Calculated properties

## Ga3V3N8 [Pm], +3% uniaxial strain along [001]
r2SCAN results
calculated Eg (direct): 1.094 eV

## ordered AgGa0.5Al0.5O2 [C2/m]
HSE06@PBE results
calculated VBM–CBM gap: 1.64 eV

## HgZn2PAs [P4mm]
PBE+D3(BJ) results
ΔEf: 0.12 eV per atom

## Mg2AsTe2 [P63/mmc]
PBEsol results
near-Fermi-level density of states (DOS, window half-width ≈ 0.2 eV): 0.685 states/eV per atom

## Sb4Te3Se3 [Cm], -0.75% biaxial strain in the (001) plane
LDA results
longest Te bond length in the first coordination shell: 3.386 angstrom
perpendicular strain ε⊥ along the (001) normal: 0.720 %

## In5GaS6, two-dimensional structure, on the lattice of In5GaSe6
r2SCAN results
remark: doubtful
electron affinity (EA): 4.82 eV

## NbMoN2 [P-3m1]
r2SCAN results
near-Fermi-level density of states (DOS, window half-width ≈ 0.2 eV): 0.394 states/eV per atom
average band velocity magnitude at EF: 6.124 10⁵ m/s

## PtPdSi2 [Cc], +1% biaxial strain in the (010) plane
PBE results
a: 7.172 angstrom
lattice constant b: 12.03 angstrom
lattice parameter c: 5.696 angstrom
theoretical density: 9.667 g cm⁻³
average nearest-neighbor distance ⟨dNN⟩: 2.454 angstrom
minimum first-shell distance around Si: 2.435 angstrom

## Ba2TiSnO6 [Fm-3m], at 4 GPa
PBEsol results
a: 8.042 angstrom
theoretical density: 6.861 g cm⁻³
average nearest-neighbor distance ⟨dNN⟩: 2.148 angstrom
minimum first-shell distance around Ti: 1.962 angstrom
longest Ti bond length in the first coordination shell: 1.962 angstrom
volume change: -2.251 %

## ordered Mg0.5Zn0.5O [P3m1], -3% uniaxial strain along [0001]
PBEsol results
strain energy per atom: 3.262 meV/atom
axial stress under uniaxial loading (tensile positive): -2.516 GPa

## Sn3SeTe2 [P-3m1], -1.5% biaxial strain in the (0001) plane
WC results
volume: 28.9 Å3/atom

## ZrSn2S6, sheet, on the lattice of ZrSn2Se6
WC results
calculated Eg (direct): 1.187 eV

## ordered ZrPtS0.5Se3.5 [P3m1]
GFN1-xTB (tight binding) results
remark: doubtful: it relaxed to a cell whose proportions differ from the given one's by over 8%
volume: 20.7 Å3/atom

## C7Si5 [Cm]
SevenNet-0 (machine-learned potential) results
ΔEf: 0.46 eV per atom

## Fe3Co2Pt [P2/m], +1.5% biaxial strain in the (001) plane
PBE results
net magnetization: 1.99 μB/atom

## Cr3Pt [P63/mmc]
vdW-DF-C09 results
near-Fermi-level density of states (DOS, window half-width ≈ 0.2 eV): 1.056 states/eV per atom